First-principles data

[rev-vdW-DF2] loss of one H atom from adsorbed CH3NC to the Ir(111) surface, leaving CH2NC* and H*: C-H distance in the transition state (breaking bond) = 1.76 Å, magnitude of the transition state's imaginary frequency (rigid slab) = 493 cm-1, net Bader charge on the adsorbate in the transition state = -0.37 e, zero-point correction to the forward barrier = -0.17 eV
[rev-vdW-DF2] reaction of adsorbed cyclo[C(CC)CHCHCHCHCH] with adsorbed O to adsorbed cyclo[C(CC)CCHCHCHCH] and OH on Ru(10-15): C-H distance in the transition state (breaking bond) = 1.47 Å, H-O distance in the transition state (forming bond) = 1.24 Å, magnitude of the transition state's imaginary frequency (rigid slab) = 1578 cm-1, net Bader charge on the adsorbate in the transition state = -1.80 e, zero-point correction to the forward barrier = -0.17 eV
[rev-vdW-DF2] the reaction CHC(O)CHC(C)O* + O* → CC(O)CHC(C)O* + OH* on Mo(111): C-H distance in the transition state (breaking bond) = 1.53 Å, H-O distance in the transition state (forming bond) = 1.23 Å, magnitude of the transition state's imaginary frequency (rigid slab) = 1463 cm-1, net Bader charge on the adsorbate in the transition state = -3.73 e, zero-point correction to the forward barrier = -0.13 eV
[rev-vdW-DF2] the reaction HCOO* → CO2* + H* on Rh(111) precovered with 11.9 F per nm², 1.01 nm² cell (remark: the barrier may be too high, as the path starts above the reactants' lowest state; the saddle is mainly another motion than the bond's breaking): C-H distance in the transition state (breaking bond) = 1.18 Å, magnitude of the transition state's imaginary frequency (rigid slab) = 38 cm-1, net Bader charge on the adsorbate in the transition state = -0.15 e, zero-point correction to the forward barrier = -0.10 eV